DFT results

Calculations on Co2FeAl in Fm-3m with PBEsol+DMFT yield a largest lasting magnetic moment of any d shell in the paramagnetic regime of 2.547 μB and a maximum short-time (τ = 0) d-shell moment of 2.763 μB.

Calculations on a neutral Li vacancy in LiMnAsO5 in P-1 (32-atom cell) with PBEsol+DMFT yield a largest lasting magnetic moment of any d shell in the paramagnetic regime of 2.859 μB and a maximum short-time (τ = 0) d-shell moment of 3.081 μB.

With PBEsol+DMFT, we obtain for cubic strontium manganese trioxide a largest lasting magnetic moment of any d shell in the paramagnetic regime of 2.915 μB and a maximum short-time (τ = 0) d-shell moment of 3.124 μB.

With PBEsol+DMFT, we obtain for P at the S position (3-fold site) in monoclinic Cr₂Ag₂SiS₆ in C2/m, no. 12 (1 of 18 replaced) (remark: not the ground state) a largest lasting magnetic moment of any d shell in the paramagnetic regime of 3.145 μB and a maximum short-time (τ = 0) d-shell moment of 3.362 μB.

Calculations on Ti at the Mn position in trigonal MnTe₂ (manganese ditelluride) in P-3m1, no. 164 (1 of 9 replaced) with PBEsol+DMFT yield a largest lasting magnetic moment of any d shell in the paramagnetic regime of 3.319 μB and a maximum short-time (τ = 0) d-shell moment of 3.516 μB.

Calculations on tetragonal Ga₂Co₃Fe in P4/mmm, no. 123 with PBEsol+DMFT yield a largest lasting magnetic moment of any d shell in the paramagnetic regime of 2.575 μB and a maximum short-time (τ = 0) d-shell moment of 2.785 μB.

Calculations on BaFeN3 in C2/m with PBEsol+DMFT yield a largest lasting magnetic moment of any d shell in the paramagnetic regime of 0.759 μB, a maximum short-time (τ = 0) d-shell moment of 1.970 μB and a mass enhancement m*/m of 1.903.

Calculations on rhombohedral Al₂FeLaO₆ in R3, no. 146 with PBEsol+DMFT (remark: not the ground state) yield a largest lasting magnetic moment of any d shell in the paramagnetic regime of 4.753 μB and a maximum short-time (τ = 0) d-shell moment of 4.776 μB.

Calculations on neutral B in an interstitial position in monoclinic V₃MoSe₈ in Pm, no. 6 (24-atom supercell) with PBEsol+DMFT yield a largest lasting magnetic moment of any d shell in the paramagnetic regime of 0.482 μB and a maximum short-time (τ = 0) d-shell moment of 1.944 μB.

With PBEsol+DMFT, we obtain for Se substituting for C (next to 6 Cr) in TaCrGaC in P-3m1 (1 in 8) a largest lasting magnetic moment of any d shell in the paramagnetic regime of 0.695 μB and a maximum short-time (τ = 0) d-shell moment of 2.082 μB.

Calculations on a neutral vacant Ga site in tetragonal GaPtIrMn in I-4m2, no. 119 (32-atom supercell) with PBEsol+DMFT yield a largest lasting magnetic moment of any d shell in the paramagnetic regime of 3.773 μB and a maximum short-time (τ = 0) d-shell moment of 3.907 μB.

Calculations on Ga at the In position (site 2 of 2) in hexagonal InCo in P6/mmm, no. 191 (1 of 18 replaced) with PBEsol+DMFT yield a largest lasting magnetic moment of any d shell in the paramagnetic regime of 0.644 μB and a maximum short-time (τ = 0) d-shell moment of 1.498 μB.

With PBEsol+DMFT, we obtain for MnS in I-4m2 a largest lasting magnetic moment of any d shell in the paramagnetic regime of 4.757 μB and a maximum short-time (τ = 0) d-shell moment of 4.782 μB.

Calculations on Co at the Al position in Cu2Sb-type manganese aluminum germanide (1 of 8 replaced) with PBEsol+DMFT yield a largest lasting magnetic moment of any d shell in the paramagnetic regime of 2.206 μB and a maximum short-time (τ = 0) d-shell moment of 2.741 μB.

With PBEsol+DMFT, we obtain for the (001) face of cubic Ni₄PdS₈ in F-43m, no. 216 (4.7 Å slab) a largest lasting magnetic moment of any d shell in the paramagnetic regime of 0.065 μB and a maximum short-time (τ = 0) d-shell moment of 1.100 μB.

Calculations on a neutral vacant W site (site 1 of 2) in trigonal W₂TiCr₂N₅ in P3m1, no. 156 (40-atom supercell) with PBEsol+DMFT yield a largest lasting magnetic moment of any d shell in the paramagnetic regime of 2.845 μB and a maximum short-time (τ = 0) d-shell moment of 3.159 μB.

With PBEsol+DMFT, we obtain for orthorhombic Ni₄Pt₃ in Immm, no. 71 a largest lasting magnetic moment of any d shell in the paramagnetic regime of 0.344 μB, a maximum short-time (τ = 0) d-shell moment of 1.067 μB and a mass enhancement m*/m of 1.768.

Calculations on the (101) surface of TiHg in P4/mmm (14.4 Å film) with PBEsol+DMFT yield a largest lasting magnetic moment of any d shell in the paramagnetic regime of 0.933 μB, a maximum short-time (τ = 0) d-shell moment of 1.940 μB and a mass enhancement m*/m of 1.758.

With PBEsol+DMFT, we obtain for rhombohedral Cr₅MgTeSe₇ in R3m, no. 160 a largest lasting magnetic moment of any d shell in the paramagnetic regime of 4.283 μB and a maximum short-time (τ = 0) d-shell moment of 4.375 μB.

Calculations on rhombohedral Ti₂ZnMnO₆ in R3, no. 146 with PBEsol+DMFT yield a largest lasting magnetic moment of any d shell in the paramagnetic regime of 4.778 μB and a maximum short-time (τ = 0) d-shell moment of 4.801 μB.

Calculations on a sheet of Hf3V2S10 in C2/m (2 layers) with PBEsol+DMFT yield a largest lasting magnetic moment of any d shell in the paramagnetic regime of 0.894 μB, a maximum short-time (τ = 0) d-shell moment of 1.898 μB and a mass enhancement m*/m of 1.681.

Calculations on the (100) surface of CoTi2S4 in C2/m (11.0 Å film) with PBEsol+DMFT yield a largest lasting magnetic moment of any d shell in the paramagnetic regime of 0.538 μB, a maximum short-time (τ = 0) d-shell moment of 1.601 μB and a mass enhancement m*/m of 1.506.

Calculations on cubic AlCoMn₂ in F-43m, no. 216 with PBEsol+DMFT yield a largest lasting magnetic moment of any d shell in the paramagnetic regime of 3.168 μB and a maximum short-time (τ = 0) d-shell moment of 3.421 μB.

With PBEsol+DMFT, we obtain for Cu2NiO3 in Pmmn (remark: not the ground state) a largest lasting magnetic moment of any d shell in the paramagnetic regime of 1.863 μB and a maximum short-time (τ = 0) d-shell moment of 1.898 μB.